1. alpha-Ge, point defect Zn(i), at the measured lattice, charge +1, spin 1/2, about Td symmetry, nucleus: Ge with 4 Ge at 2.44 to 2.45 Å, 4.71 Å from the atom with the most spin, mean of 12 alike: DFT-HSE06 (remark: probably depends on the cell's size; the isotropic part lacks core polarization) ⁷³Ge Fermi contact hyperfine interaction -3.28 MHz, b(⁷³Ge) (hyperfine tensor with A∥ = a + 2b) -0.40 MHz